First-principles data

According to r²SCAN, ZnTeO4 [Cmmm] has a calculated minimum direct energy gap of 0.91 eV.
According to vdW-DF3-opt2, the hafnium telluride HfTe5 [Cmcm] has a calculated density of 5.81 g/cm³, an energy relative to competing phases of 42 meV atom⁻¹ and a density of states at the Fermi level of 0.11 per eV per atom. As measured, HfTe5 (Cmcm) has a density of 6.806 g/cm³ (298 K, pycnometry).
At the r2SCAN+U level, Ba4SrFeW2O12 [C2/m] shows an E_f of -2.8 eV/atom.
At the r²SCAN level, Zr2CN [C2/m] shows a CIELAB a* − b* of 16.
According to r2SCAN+rVV10, Na6Li16CaP8 [Fm-3m] has a calculated density of 1.88 g/cm³ and a cohesion energy of 2.76 eV/atom.
According to r2SCAN+D4, Sb2TeS2 [Pnma] has a bulk modulus K of 17 GPa.
According to r²SCAN, Cu4Be10AuGa5S20 [I-4] has a calculated density of 3.84 g/cm³, an energy relative to competing phases of 34 meV atom⁻¹ and a cohesion energy of 4.17 eV/atom.
At the r²SCAN level, LiZnTiVN4 [Pc] shows a bulk modulus K of 127 GPa.